DFT results

BLYP run on tetragonal TaCo2Al5 (I4/mmm, #139) finished: near-Fermi-level density of states (DOS, window half-width ≈ 0.2 eV) = 0.199 states/eV per atom
DFT-PBEsol run on V2Pt3 (Cmcm) (remark: without LO-TO splitting) finished: highest optical phonon frequency at Γ = 266 cm⁻¹
HSE12 run on trigonal HfMo3Se2Te6 (P3m1, #156), under uniaxial strain of +2.4% in the [0001] direction finished: calculated band gap = 0.0 eV
MACE-MPA-0 (machine-learned potential) run on monoclinic Sn4N5 (C2/m, #12) finished: bulk modulus B0 = 125 GPa